When AuSe$_3$Tl (#15) is calculated with r2SCAN+rVV10 (remark: the crystal is unstable), the energy released on O$_2$ uptake is 3.07 eV per molecule.